Calculated properties

formula & space group & system & functional & remark & ρ(300 K) [micro-ohm cm] \\
\hline
Ti2PdAgAl2 & P-6m2 & - & PBEsol & - & 45.3 \\
Sc2SbSe & R3m & - & PBEsol & - & 66.3 \\
La3Sb2S & P-3m1 & - & PBEsol & - & 44.3 \\
Ta2AuAl & P4/mmm & - & r2SCAN & doubtful & 19.6 \\
Mo2AuC & R-3m & at the lattice parameters of Nb2AuC & PBEsol & - & 42.9 \\
ordered Ca0.5Sr1.5Zn & P4mm & at the lattice parameters of BaSr3Zn2 & r2SCAN & - & 29.6 \\
BaCuAl6 & P4/mmm & - & r2SCAN & - & 17.6 \\
HfZr3C2N2 & Pmmm & on the lattice of HfTi3C2N2 & PBEsol & - & 7.4 \\